fergusonite NbLuO4 [C2/c], uniaxial strain ∥ [010]: -2% | r2SCAN (remark: doubtful) | m_e*: 1.82 mₑ
intermetallic YZnAl [P63/mmc] | PET-OMat-S (machine-learned potential) | formation energy from the elements: -0.48 eV atom⁻¹
ordered Ga0.5Al0.5N [Cm], -2.4% (001) biaxial strain, out-of-plane dimension fixed | HSE06@PBE | calculated electronic band gap: 4.66 eV
intermetallic Ru4CoPtAl6 [P4/mmm] | PBEsol | electronic DOS in a window of about ±0.4 eV centered on the Fermi energy: 0.607 states/eV per atom
Sc2TaNbN4O2 [Pm] | r2SCAN | harmonic mean of the directional hole effective masses: 1.138 mₑ
ordered Hf2.5Zr0.5ZnO [Amm2], pressure: 4 GPa | PET-OMAD-S (machine-learned potential) | volume: 15.5 Å^3/atom
NbWSeTe3 [P3m1], shear strain of +2.25% between the [1-100] and [11-20] directions | rev-vdW-DF2 | calculated electronic band gap: 0.00 eV
AgSe2O5 [C2/c], -1.5% biaxial strain in the (001) plane | SevenNet-l3i5+D3(BJ) (machine-learned potential) | E_strain: 0.955 meV/atom | average in-plane stress (tensile positive): -0.667 GPa
AlB2-type TaB2 [P6/mmm], +1.2% shear strain between [0001] and [11-20] | r²SCAN-L | electronic DOS in a window of about ±0.2 eV centered on the Fermi energy: 0.350 states/eV per atom | mean magnitude of the group velocity on the Fermi surface: 8.469 10⁵ m/s | E_strain: 0.895 meV/atom | τ: 2.538 GPa
Cd6S4SeTe [P3m1] | Stillinger-Weber (force field) | C44: 31.72 GPa | ν_H: 0.250 | longitudinal wave velocity of the polycrystalline aggregate: 4.415 km/s | polycrystalline transverse sound velocity: 2.547 km/s | elastic-constant Debye temperature T_D: 281.9 K
intermetallic MoAu3 [Pmmn] | PBEsol (remark: doubtful) | n(589 nm): 3.517 | n(193 nm): 1.358 | absorption index k at 193 nm: 2.197
epsilon-Cu3Sn [Pmmn], +4.5% shear strain between [010] and [100] | PET-OMat-S (machine-learned potential) | E_strain: 4.866 meV/atom | τ: 2.455 GPa
Mn2Hg2STe3 [R3m] | SevenNet-l3i5 (machine-learned potential) (remark: not the ground state) | C44: 10.99 GPa | ν_H: 0.363 | longitudinal wave velocity of the polycrystalline aggregate: 2.978 km/s | polycrystalline transverse sound velocity: 1.379 km/s | elastic-constant Debye temperature T_D: 146.5 K
Co4Ni3Cu [P2/m] | PBEsol | distance from nickel to the closest atom in its first coordination shell: 2.424 Å | longest Ni–X distance (X = first-shell neighbor): 2.493 Å
PdTe2Br6 [P-1], pressure: 6 GPa | MS-B86bl | m_e*: 0.47 mₑ
C4H6N6O3 [C2/c] | HSE06+D3 | calculated electronic band gap: 3.45 eV
C6H2F4O2 [P21/c], (010) in-plane biaxial strain of +2% | PET-MAD-S 1.6+D3(BJ) (machine-learned potential) | volume: 10.7 Å^3/atom
Al2Ga3SbN3As3 [P31m] | LDA (remark: doubtful: it includes the strain energy of another functional's geometry) | formation energy from the elements: -0.09 eV atom⁻¹
ordered GaP0.6As0.4 [C2] | r2SCAN | formation energy from the elements: -0.49 eV atom⁻¹
ordered Hg0.25Zn0.75S0.5Se0.5 [Pmm2] | HSE06 | volume: 22.9 Å^3/atom
silver aluminum bismuth selenide (AgAl3Bi2Se2) [P-4m2] | WC (remark: doubtful: it includes the strain energy of another functional's geometry) | formation energy from the elements: -0.17 eV atom⁻¹
tantalum gold carbide (Ta2Au2C) [R-3m] | WC | electronic DOS in a window of about ±0.2 eV centered on the Fermi energy: 0.481 states/eV per atom
strontium lead hydride (Sr3PbH2) [Cmcm] | HSE06 | volume: 27.6 Å^3/atom
TaW3 [Immm], +3% biaxial strain in the (100) plane | PBEsol | calculated electronic band gap: 0.00 eV